[binary-encounter-Bethe (BEB) theory on Hartree-Fock orbitals with an ωB97M-V threshold] gaseous IrF2Cl2, name: dichlorodifluoroiridium (remark: not checked against measurements; its ionization threshold is unsure; Hartree-Fock's electronic state may differ from DFT's): peak total electron-impact ionization cross section = 11.3 Å², electron energy at the peak of the ionization cross section = 90 eV
[PBE0-D4//rev-vdW-DF2] TiCl4 in the solid state, crystalline molecular solid, P21/c symmetry, primitive-cell Z = 4 (remark: the same calculation in rev-vdW-DF2 missed its lab check on differences between like compounds; melting and decomposition are ignored): log10 of the vapor pressure in Pa (-100 °C) = -2.6, log10 of the vapor pressure in Pa (-50 °C) = 1.0, log10 of the vapor pressure in Pa (0 °C) = 3.2, log10 of the vapor pressure in Pa (25 °C) = 4.0, sublimation temperature at a vapor pressure of 1 Torr = 246 K
[RPBE//rev-vdW-DF2] the reaction CCHCH2CCCHCHC* → CHCCCH2CHC* + CHC* on Rh(211) (remark: not checked against measurements): reaction energy (each species adsorbed separately) = -0.56 eV
[DD-PBE0 on HSE06 geometries] α-quartz silica in No. 154, Al_Si–N_O pair, charge +1, spin 1/2, about C1 symmetry, nucleus: O with 2 Si at 1.59 to 1.63 Å, 2.73 Å from the atom with the most spin: isotropic ¹⁷O hyperfine coupling a = -5.76 MHz, axial ¹⁷O hyperfine coupling b (A∥ = a + 2b) = -3.47 MHz, quadrupole coupling eQVzz/h of ¹⁷O = -5.48 MHz, net spin on the atom (in its Voronoi cell) = 0.017 electrons
[HSE06 hybrid DFT] monoclinic IGZO in No. 10, Li_Zn, Ga and Zn ordered in rows, charge 0, spin 1/2, about C1 symmetry, nucleus: O with 2 Ga at 1.86 to 2.12 Å and 2 Zn at 2.03 to 2.04 Å, 2.64 Å from the atom with the most spin: principal ¹⁷O hyperfine value (smallest in size) = 3.91 MHz, principal ¹⁷O hyperfine value (middle in size) = 4.12 MHz, principal ¹⁷O hyperfine value (largest in size) = -25.1 MHz, core-polarization part of the isotropic ¹⁷O hyperfine coupling = 8.00 MHz
[DFT (PBEsol)] clean Si(001)-(2×1) surface, band of the wag of H bonded to two Si (mixed with the rock of SiH2 bonded to Ge and Si; wag of SiH2 bonded to Si; one mode per cell) at the reacting site after the step Si2H6(g) → Si2H5* + H* (at the two atoms of one dimer (bare Si and bare Ge)), cell area 2.4 nm² (remark: not checked against measurements; the product may have lower forms): infrared intensity (per cell, field normal to the surface) = 1.5 km/mol
[PBEsol (partly with r²SCAN force constants) + T-matrix and Boltzmann transport] tetragonal rutile tin dioxide, Ca_Sn, 1E20 defects/cc, defect charge -2, free-carrier scattering off (remark: the same calculation in r2SCAN missed its lab check on dopants that give free carriers): mean phonon-defect scattering rate from the mass change alone (1.5 THz) = 0.38 ns⁻¹, mean phonon-defect scattering rate from the mass change alone (2 THz) = 1.3 ns⁻¹, mean phonon-defect scattering rate from the mass change alone (3 THz) = 8.9 ns⁻¹, mean phonon-defect scattering rate from the mass change alone (4 THz) = 33 ns⁻¹, mean phonon-defect scattering rate from the mass change alone (6 THz) = 41 ns⁻¹, mean phonon-defect scattering rate from the mass change alone (8 THz) = 65 ns⁻¹
[DFT-LDA] zinc-blende-type GaN alloyed with Gd at a cation fraction of 50%, no applied stress, one SQS realization with cell contents Ga24Gd24N48 (remark: not checked against measurements): lattice constant a = 4.841 Å
[harmonic transition-state theory on rev-vdW-DF2] Sc(C2H5)Br2(ads) → ScBr2(ads) + C2H5(ads) on mixed-terminated (Al/Sc) Al3Sc(111) (remark: this method missed its lab check on barriers): log10 of the forward rate constant in s⁻¹ (200 °C) = 7.2, log10 of the forward rate constant in s⁻¹ (300 °C) = 8.2, log10 of the forward rate constant in s⁻¹ (400 °C) = 8.9, log10 of the backward rate constant in s⁻¹ (300 °C, per site at unit coverages) = 9.9
[RPBE] Ru substituting for Al at the asymmetric 35.4° grain boundary (1 -4 1)/(-11 -4 5) (Σ27) in CsCl-type RuAl, lowest arrangement found, 3.53 antisite atoms per nm² (remark: not checked against measurements): segregation energy from a substitutional site in bulk RuAl (negative if bound) (mean per antisite atom) = -0.70 eV
[collision-limit rate theory on PBE0-D3(BJ)//ωB97X-D3(BJ)] gas-phase protolysis Pt(acac)2 + CH3OH → Pt(CH3O)(acac) + Hacac, Hacac: acetylacetone (enol), acac: acetylacetonate (remark: the same calculation in ωB97M-V missed its lab check on rates; no saddle was found, and the real rate may be far lower): log10 of an upper bound on the rate constant in cm³ molecule⁻¹ s⁻¹ (100 °C, high-pressure limit) = -34.1, log10 of an upper bound on the rate constant in cm³ molecule⁻¹ s⁻¹ (200 °C, high-pressure limit) = -28.2, log10 of an upper bound on the rate constant in cm³ molecule⁻¹ s⁻¹ (300 °C, high-pressure limit) = -24.4, log10 of an upper bound on the rate constant in cm³ molecule⁻¹ s⁻¹ (400 °C, high-pressure limit) = -21.7
[HSE06 (partly with r²SCAN force constants) + T-matrix and Boltzmann transport] 4H-silicon carbide, Pd_Si, 4H polytype, hexagonal silicon site, q = -1, 3 unpaired spins, without phonon-carrier scattering, defect density 1e20 cm⁻³, orientation-averaged (remark: the same calculation in r2SCAN missed its lab check on dopants that give free carriers; the defect's scattering is probably a little low; leaves out scattering by the defect's spin or reorientation; from a small supercell, whose images affect the defect strongly): lattice thermal conductivity at 300 K (free paths limited by boundaries to 20 nm) = 25.6 W/(m K), lattice thermal conductivity at 300 K (free paths limited by boundaries to 100 nm) = 54.5 W/(m K), lattice thermal conductivity at 300 K (free paths limited by boundaries to 1000 nm) = 88.6 W/(m K)
[PBE0-D3(BJ) on r²SCAN+rVV10 geometries] amorphous SiBCN (hydrogen content 8 at.%, cell composition Si28B24N54C8H10), one NH3 molecule, one cell's bottleneck, ring composition 3 Si, 4 B, 1 C, 6 N, center 1.67 Å from the nearest unperturbed host atom, shortest guest–host distance 1.84 Å (H–N) (remark: not checked against measurements; the glass is a bond-switching model; for the intact gas, which may also react with the glass; a lower path may be missing): barrier to permeation (highest point of the easiest path through the glass, relative to the free gas) = 1.50 eV, barrier to diffusion (highest point of the easiest path through the glass, relative to the lowest site) = 2.71 eV
[ωB97M-V//ωB97X-D3(BJ)] gaseous NiBr(NH2)⁻, anion of: amidobromonickel: ground-state spin multiplicity = 2
[B2GP-PLYP-D3(BJ)//ωB97X-D3(BJ)] the gas-phase dissociative ionization e⁻ + SiH2(AsH3) → SiH2⁺ + AsH3 + 2 e⁻ (remark: not checked against measurements): thermochemical threshold energy at 0 K = 9.72 eV
[r2SCAN meta-GGA] rhombohedral lithium tantalate in No. 161, brittle cleavage parallel to the (11-20) crystallographic plane, LiNbO3-type structure, a cut that shares one atomic plane's atoms between the two sides, with Li and Ta outermost on both sides (remark: this cut was chosen for its relaxed work, and a flat one may break fewer bonds): density of broken bonds = 29.3 per nm²